First-principles data

With DD-RSH-CAM, we obtain for a N atom occupying an O lattice site in B-niobium(V) oxide (on the 8f site with 2 Nb neighbours at a mean 1.94 Å) (remark: this charge state isn't settled) a distance from the N atom to its nearest neighbour, O (charge +7) of 1.18 Å, a displacement of the N atom from the lattice site (charge +7) of 2.68 Å, a distance from the N atom to its nearest neighbour, O (charge +5) of 1.18 Å, a displacement of the N atom from the lattice site (charge +5) of 1.80 Å, a distance from the N atom to its nearest neighbour, Nb (charge -1) of 1.76 Å and a displacement of the N atom from the lattice site (charge -1) of 0.05 Å.